First-principles data

formula  symmetry  system  method  remark  result
GeSi4C5  Cm  +4.5% biaxial strain in the (100) plane  r2SCAN  -  V/N 11.7 Å³/atom
ordered Ta0.5Nb0.5As0.5P0.5  Pmm2  -  revTPSS  doubtful  mean density of states in a window of roughly ±0.2 eV centred on EF 0.104 states/eV per atom
RhPt2Pd2Au3  P2/m  -1% biaxial strain in the (001) plane  LDA  -  mean density of states in a window of roughly ±0.2 eV centred on EF 1.310 states/eV per atom
ordered GeS0.4Se0.6  Immm  at 2 GPa  PBE  -  V/N 21.2 Å³/atom
K2PdF4  I4/mmm  -2% biaxial strain in the (001) plane  PBE  -  V/N 17.5 Å³/atom
K4SnS4  P-43m  -  PBEsol  without LO-TO splitting  highest optical phonon frequency at Γ 329 cm^-1
In1 Li2 Tm1  Fm-3m  -  MACE-MPA-0 (machine-learned potential)  -  formation energy from the elements -0.27 eV atom⁻¹
ordered CdSe0.5Te0.5  R-3m  -  PBEsol  -  min. optical phonon freq. at Γ (imag. as negative) 37.73 cm^-1
RbAg4In6  P-6m2  at 2 GPa  r2SCAN  -  unit cell dimension a 8.109 angstrom; c 4.526 angstrom; volumetric mass density 7.769 g/cm^3; average nearest-neighbor distance ⟨dNN⟩ 2.930 angstrom; d_min(In–first shell) 2.840 angstrom; largest In–ligand distance in the first coordination shell 3.608 angstrom
Cd1 N2 Si1  Cm  on the lattice of MnSiN2  PBEsol  -  effective mass of electrons 0.13 m_0
Cu1 Mg1 O2  P4mm  at 16 GPa  rev-vdW-DF2  -  V/N 9.7 Å³/atom
ordered Nb0.5Ta0.5N  P-6m2  -  MACE-MPA-0 (machine-learned potential)  -  V/N 10.9 Å³/atom
Al1 B1 N2  P-6m2  -  MS2  -  calculated smallest valence-to-conduction band gap at the same k-point 2.781 eV
Ge1 Mn1 O6 Sr2  P-3m1  -  PBEsol  not the ground state; doubtful  effective mass of electrons 1.74 m_0
Na2Cr3TaO8  R-3m  -  PBE+U  -  unit cell dimension a 6.237 angstrom; c 15.15 angstrom
ordered W0.75Mo0.25S1.75Te0.25  -  2D slab, +1.2% biaxial strain in its plane  revTPSS  doubtful  ionisation energy 5.24 eV